Computed values

Compound; Theory; Remark; log10[k∞(200 °C)/s⁻¹]; log10[k∞(300 °C)/s⁻¹]; log10[k∞(400 °C)/s⁻¹]
gas-phase reaction AlH2Me → AlH + CH4; transition-state theory on ωB97M-V//PBE0-D3(BJ); not checked against measurements; -21.3; -15.2; -10.9